Calculated properties

1. ZnBeGe2As4 (I-42m), oxygen on the arsenic site: r²SCAN with HSE06 band edges (remark: further charges may be stable) number of unpaired electrons (q = 0) 1, number of unpaired electrons (q = -1) 0.00
2. MgAl2O4 spinel (Fd-3m), N on O's site: r²SCAN with HSE06 band edges number of unpaired electrons (q = +3) 0.00, number of unpaired electrons (q = +2) 1, number of unpaired electrons (q = +1) 2, number of unpaired electrons (q = 0) 1, number of unpaired electrons (q = -1) 0.00
3. Rb2S2 (P-62m), N on S's site, site 2e at 0 0 0.32: r²SCAN+rVV10 with HSE06 band edges number of unpaired electrons (q = +1) 2, number of unpaired electrons (q = 0) 1
4. pyrite-type MgSe2, fluorine on the selenium site: r²SCAN with HSE06 band edges (remark: further charges may be stable) number of unpaired electrons (q = 0) 1, number of unpaired electrons (q = -1) 0.00
5. Sr2BN2F (Pnma), oxygen on the nitrogen site, crystallographic site 4c, frac. coords. [0.32, 0.25, 0.73]: r²SCAN with HSE06 band edges (remark: further charges may be stable) number of unpaired electrons (q = +1) 0.00, number of unpaired electrons (q = 0) 1
6. SrLaAsSe (R3m), La vacancy: r²SCAN+rVV10 with HSE06 band edges number of unpaired electrons (q = +3) 0.00, number of unpaired electrons (q = +2) 1, number of unpaired electrons (q = +1) 0.00, number of unpaired electrons (q = -3) 0.00
7. RbCdCl3 (Pnma), Cd vacancy: r²SCAN+rVV10 with HSE06 band edges number of unpaired electrons (q = +2) 0.00, number of unpaired electrons (q = +1) 1, number of unpaired electrons (q = 0) 0.00, number of unpaired electrons (q = -1) 1, number of unpaired electrons (q = -2) 0.00
8. alpha-GeTe (R3m), nickel on the germanium site: r²SCAN+rVV10 with HSE06 band edges number of unpaired electrons (q = 0) 2, number of unpaired electrons (q = -2) 0.00